- α-cristobalite SiO2(101) with a single-silanol density of 4.9 nm⁻², band of the Si-O stretch of OH bonded to Hf and Si (one mode per cell) at the reacting site after the step O-HfCl3* + tBuOH → O-HfCl2(OtBu)* + HCl (earlier: HfCl4 binds at O-H and loses Cl as HCl), 1.6 nm² cell: rev-vdW-DF2 (remark: not checked against measurements; the product may have lower forms) per-cell infrared absorption intensity for light polarized normal to the surface 48 km/mol
- β-Si3N4(0001) with Cl and NH coverages of 6.0 and 6.0 nm⁻², respectively, etch step Cl2(g) → Cl (near the surface, with no covalent bond to it) + Cl (on the site's own Si), with the surface's Si-Cl parted, which frees Cl, where Cl isn't free, but shares its unpaired electron with Cl, 2.6 Å away (the first reaction of Cl2 near the Si-N back bond (to *N) of (*N)2(*NH)SiCl), 1.50 nm² cell: r2SCAN+rVV10 (remark: this method missed its lab check on barriers; a spin crossing wasn't calculated; another bond may react more easily; its electronic state is in doubt) forward activation barrier starting from the adsorbed reactant 3.13 eV, relative energy of the transition state, with the separated reactants as zero 2.92 eV, activation barrier in the reverse direction 1.05 eV, highest overall barrier between any state and a later state on the energy profile 3.13 eV
- paratellurite (TeO2), Pd_Te, in the growth that favours it most, with chemical potentials relative to the elements of -0.08 eV for Pd and -0.97 eV for Te: r2SCAN with HSE06 band edges (remark: not checked against measurements) charge-state -3 formation energy (EF at the VB maximum) 8.95 eV, charge-state -4 formation energy (EF at the VB maximum) 12.88 eV, E_form (EF at midgap) 1.57 eV
- aqueous conversion of [Ru(C2H3O2)2(OH)(H2O)3] (octahedral, doublet, ligand bound by 2 carboxyl O) to [Ru(C2H3O2)2(OH)(H2O)] (octahedral, doublet, ligand bound by 4 carboxyl O), balanced by liquid water; ligand, in any protonation state: acetate: PBE0-D3(BJ)/SMD//B3LYP-D4 with no outer waters (remark: not checked against measurements) standard Gibbs free energy change at 25 °C 19.7 kJ/mol
- the aqueous cleavage of the Si-O bond of Si(NH2)3-OSiH3 (a cluster model of silicon oxynitride) by H2PO4⁻, 3 further explicit waters, etchant at 1 mol/L, associative path: LC-ωPBE-D3(BJ)/SMD//B3LYP-D4 (remark: this method missed its lab check) Gibbs free energy of association of the separated reactants into the reactant complex at 25 °C 9.6 kJ/mol, Gibbs free energy difference ΔG at 25 °C of transition state 1 (Si-O formation accompanied by H transfer) with respect to the sum of the isolated reactants 32.8 kJ/mol, Gibbs free energy of the first intermediate (adduct) relative to the separated reactants at 25 °C -21.9 kJ/mol, Gibbs energy ΔG of transition state 2 (transfer of hydrogen) relative to the infinitely separated reactants at 25 °C -8.9 kJ/mol, second-intermediate free energy referenced to the free reactants (adduct, 25 °C) -36.4 kJ/mol, relative Gibbs energy of intermediate 3 (adduct, 25 °C, separated reactants = 0) -6.9 kJ/mol
- Mo(110) with no preadsorbed species, band of the N-C stretch of CH2 bonded to two Mo and N (mixed with the N-C stretch of CH3 bonded to N; one mode per cell) at the reacting site after the step NMe2* → MeN=CH2* + H* (earlier: NMe2 is adsorbed alone), 1.1 nm² cell: rev-vdW-DF2 (remark: not checked against measurements; the product may have lower forms) per-cell infrared absorption intensity for light polarized normal to the surface 2.6 km/mol
- CHCHCCHCH2CHC adsorbed on Pt(111): rev-vdW-DF2 q_ads (Bader) -0.27 e, adsorbate-induced work function change, one adsorbate per 1.29 nm² -1.08 eV, top harmonic vibrational frequency of the adsorbed species 3032 1/cm
- SiH3SiHSiH3 adsorbed on Cl-precovered (8.7 nm⁻²) Si-terminated NiSi2(111), 1.15 nm² cell: r2SCAN+rVV10//rev-vdW-DF2 (remark: the same calculation in rev-vdW-DF2 missed its lab check on clean surfaces; the surface itself rearranges) formation energy referenced to gas-phase SiH4 and H2 0.82 eV, ΔΔE_ads vs. clean surface (positive = weaker binding) 1.71 eV
- GaN, N_i–Sc_Ga, charge +2, spin 1/2, about Cs symmetry, nucleus: Sc with 6 N at 2.02 to 2.40 Å, part of the defect, 2.36 Å from the atom with the most spin: PBEsol on HSE06 geometries (remark: not checked against measurements) CQ(⁴⁵Sc) -46.2 MHz
- amorphous oxide with a metal composition of In:Ga:Zn = 2:3:1, Ga atom (neighbours O at 1.82, 1.85, 1.88 and 1.89 Å; nearest metal Ga at 2.79 Å), defect-free, quenched sample 7: LAK ΔSCF on r2SCAN geometries (remark: not checked against measurements; a learned potential made the glass) core-electron binding energy shift ΔCEBE of Ga 2p from the Ga mean in the defect-free film -0.46 eV
- amorphous gallium-zinc oxide (1:1 Ga:Zn), Ga atom (with a share of the trapped electrons; neighbours O at 1.87, 1.92 and 1.94 Å; nearest metal Ga at 2.46 Å; 4.96 Å from the defect) at interstitial H (charge -1; as a hydroxyl; nearest metals Zn at 2.4 Å, Zn at 2.5 Å, Ga at 2.6 Å, Ga at 2.8 Å and Zn at 3.0 Å): HSE06 on r2SCAN geometries (remark: such values missed their lab check; a learned potential made the glass; metals trap two of the electrons; includes a lasting rearrangement of the glass; the sign means little, as η is near 1) C_Q(⁷¹Ga) 28.1 MHz, quadrupolar asymmetry parameter ηQ 0.91
- the aqueous conversion of [MoO2(C2HO4)2(H2O)] (distorted octahedral, singlet, ligand bound by 3 carboxyl O, protonated at carboxyl O ×2) to [MoO2(C2HO4)2] (octahedral, singlet, ligand bound by 4 carboxyl O, protonated at carboxyl O ×2), balanced by liquid water; ligand, in any protonation state: oxalate: LC-ωPBE-D3(BJ)/SMD//B3LYP-D4 with no outer waters (remark: not checked against measurements) standard Gibbs free energy change at 25 °C -12.8 kJ/mol
- organosilicate glass (SiCOH) with 25% of its bridges as Si-CH2-Si (Si32C16O48H32 model), reaction Si-O + CH3OH → Si-OCH3 + H-O of one molecule with one Si-O bond, at one 1.64 Å bond picked for a low product, with the attacked Si bonded to 3 O and 1 C, and the leaving O to 2 Si at an angle of 135° to the bond: r2SCAN on r2SCAN+rVV10 geometries (remark: not checked against measurements; the glass is a bond-switching model) reactant complex energy with respect to the isolated molecule and the empty glass -0.15 eV
- C-type Sc2O3, Zr_Sc–N_O, charge 0, on the Sc site with 6 O at 2.08 to 2.16 Å, atom: N with 1 Zr at 2.02 Å and 3 Sc at 2.08 to 2.16 Å, part of the defect: HSE06 ΔSCF on r2SCAN geometries (remark: such values missed their lab check) N 1s XPS chemical shift vs. N on the O site (q = -1) 0.70 eV
- amorphous oxide with a metal composition of In:Ga:Zn = 2:1:3, Zn atom (bonded to 4 O; 2.76 Å from the defect) at an O vacancy holding one H (charge -1; as H on metal; the missing O was bonded to 2 In and 2 Zn; nearest metals In at 2.2 Å, In at 2.3 Å, Zn at 2.4 Å, Ga at 2.9 Å and Zn at 3.0 Å): LAK on r2SCAN geometries (remark: such values missed their lab check; a learned potential made the glass; it may ionize in a larger cell; metals trap two of the electrons, and in HSE06 such forms are almost never as stable as charge +1) ⁶⁷Zn quadrupolar coupling constant C_Q 17.0 MHz
- bare (101) surface of anatase TiO2, C atom (bonded to H and 3 F) of intact adsorbed CHF3, coverage 0.86 per nm²: HSE06 ΔSCF on r2SCAN+rVV10 geometries (remark: not checked against measurements) C 1s core-level shift relative to C bonded to H and 3 F in gas-phase CHF3 -1.22 eV
- HfO2:Y,Ge (P21/c monoclinic), Y on 12.5% and Ge on 6.25% of cation sites, compensating vacancies on 3.12% of O sites, stress-free, one quasi-random Hf26Y4Ge2O62 cell: r2SCAN+rVV10 mean Born charge of yttrium 3.94 e, mean Born charge of hafnium 5.05 e, mean Born charge of germanium 4.16 e, mean Born charge of oxygen -2.51 e
- Pt(111)/wz-Al0.67Sc0.33N(0001)/Pt(111) heterostructure under short-circuit conditions, 8 cation planes thick, ordered alloy with zigzag chains of the rarer cation, fcc Pt strained to fit the film, abrupt single-domain model, polarized from bottom to top, with one added H atom in the top electrode, one per 55 Å², neutral cell: PBEsol on r2SCAN+rVV10 geometries (remark: not checked against measurements) formation energy of the added H, relative to H2 at 0 K, uncorrected -0.02 eV
- Mg-doped t-ZrO2 (P42/nmc) with 3.12% cation substitution, 1.56% charge-compensating and 1.56% uncompensated O vacancies per O site, stress-free, one quasi-random Zr31MgO62 cell: HSE06 (remark: not checked against measurements) pseudocubic short-axis length 5.071 Å, intermediate edge length of the pseudocubic cell 5.071 Å, pseudocubic long-axis length 5.183 Å
- AlN, Ti_Al, net spin 0 μB at charge +1 and 1 μB at charge 0: DD-r2SCAN (remark: such barriers missed their lab check, and real ones can be far lower) electron capture barrier from Marcus theory (initial charge state +1) 0.90 eV, Marcus barrier for hole capture in charge state 0 2.49 eV
- SiH2F(ads) → SiHF(ads) + H(ads) on NiSi(010) (Ni/Si termination, b < a < c): harmonic transition-state theory on optB88-vdW//rev-vdW-DF2 (remark: the same calculation in rev-vdW-DF2 missed its lab check on barriers; a bond is so stretched that an adsorbate may be little more than its pieces; the saddle has no imaginary mode on a rigid slab; the barrier may be too low, as DFT didn't follow the whole path) lg(k_fwd/s⁻¹) at 200 °C 11.6, lg(k_fwd/s⁻¹) at 300 °C 11.8, lg(k_fwd/s⁻¹) at 400 °C 12.0
- Sb on Ni's site in amorphous Ni50Ta50, mean over sites: PBEsol on r2SCAN geometries (remark: not checked against measurements; a learned potential made the glass; only 2 sites gave a value) substitutional defect formation energy (bulk Sb and bulk Ni reservoirs) 0.95 eV
- the reactant complex of the gas-phase ligand exchange TiH2F2 + AlH3 → TiH3F + AlH2F, singlet: PBE0-D3(BJ)//ωB97X-D3(BJ) (remark: not checked against measurements) ΔH(298 K) relative to separated reactants -157.2 kJ/mol
- SiC in F-43m, N on C's site at the perfect screw dislocation, Burgers vector 1/2⟨110⟩, line along ⟨110⟩, core structure: glide set, reconstructed with a double period, one defect per 12.3 Å of line: r2SCAN shortest interatomic distance to N at the core in charge state +1 1.82 Å, Loewdin partial charge of the nitrogen atom at the dislocation core, for overall defect charge +1 -0.86 e, distance of the lowest-energy site from the dislocation core centre, charge state +1 3.1 Å, ΔV/V (Voronoi) of its most favorable site in the clean core (q = +1) -4.9 %
- H interstitial in 3:1:2 (In:W:Zn) amorphous In-W-Zn oxide, 155-atom sample no. 4: HISS (remark: a learned potential made the glass; not checked against measurements) depth of the (+1/-1) level below the conduction band edge with each charge state at its most stable site and only the hydride counted at -1 -0.23 eV, +1/-1 transition level depth below the conduction band edge, from the global-minimum site of each charge state 0.01 eV
- RhCl(CO)2 adsorbed on Si-terminated MnP-structured RhSi(011) (b < a < c) precovered with 7.6 I nm⁻², 1.58 nm² cell: r2SCAN+rVV10//rev-vdW-DF2 (remark: the same calculation in rev-vdW-DF2 missed its lab check on clean surfaces) ΔE_ads (negative for stable adsorption) -1.42 eV
- amorphous oxide with a metal composition of In:Ga:Zn = 1:1:2, O atom (neighbours Ga at 1.85 Å (which has 4 O), Zn at 1.99 Å (3 O), Zn at 2.07 Å (3 O), Zn at 2.10 Å (4 O); 2.45 Å from the defect) at an O vacancy (charge 0; the missing O was bonded to 1 Ga and 3 Zn; nearest metals Ga at 1.4 Å, Zn at 1.7 Å, Zn at 1.7 Å, Zn at 2.3 Å and Zn at 3.3 Å): HSE06 ΔSCF on r2SCAN geometries (remark: not checked against measurements; a learned potential made the glass) core-electron binding energy shift ΔCEBE of O 1s from the O mean in the defect-free film 0.14 eV
- Ta(110) at a terrace loading of 7.3 F/nm², etch step *TaOF2 + *F → TaOF3(g) (the Ta is an adatom, and takes F from the terrace), 1.23 nm² cell: rev-vdW-DF2//r2SCAN+rVV10 (remark: not checked against measurements; its electronic state is in doubt; the saddle may be that of another motion) E_act 0.57 eV, overall energy barrier, desorption included (largest energy rise from any state to any later state) 2.81 eV
- MgO, V_Mg–Ti_Mg, in its lowest form at each charge: r2SCAN (remark: the supercell may bias an open shell's anisotropy; not checked against measurements) algebraically smallest eigenvalue of Pij, the elastic dipole tensor, in the -2 charge state with EF at the valence-band edge (positive if the crystal expands) 6.5 eV, median eigenvalue of Pij for q = -2 and EF = Ev (positive = lattice expansion) 7.5 eV, largest principal value of the elastic dipole tensor in charge state -2 with the Fermi level at the VBM (positive for lattice expansion) 9.7 eV
- HfZrO4 in Pc, no. 7, W_Hf–La_Zr, polar orthorhombic phase, Hf and Zr in alternate (001) planes, charge 0, spin 1/2, about C1 symmetry, nucleus: Zr with 7 O at 2.03 to 2.26 Å, 3.48 Å from the atom with the most spin: DD-PBE0 on HSE06 geometries net spin within the atom's Voronoi cell 0.003 electrons
- HfO2/SiO2 gate stack on Si(110), Hf atom (bonded to 6 O at 1.95 to 2.33 Å; 3.3 Å from the defect's centre; 3.3 Å into the amorphous HfO2 from the SiO2/HfO2 interface nearest the channel's lower face) at an O vacancy (charge 0; 4.8 Å into the amorphous HfO2 from the SiO2/HfO2 interface nearest the channel's upper face) in a stack: r2SCAN ΔSCF on HSE06 geometries (remark: atoms' shifts narrowly missed their lab check; one small model of the interface; a final state kept from drawing electrons into an empty level; the frozen core made Hf's shifts 21% too large in test molecules) Hf 4f binding energy shift relative to the average inside the defect-free amorphous HfO2 -0.04 eV
- wurtzite CdS in P63mc, no. 186, K_i, with the pure elements as reservoirs: r2SCAN+rVV10 with HSE06 band edges (remark: a lower state may be missing; not checked against measurements) E_form (EF at midgap) -0.83 eV, stable charge state q at midgap EF 1 e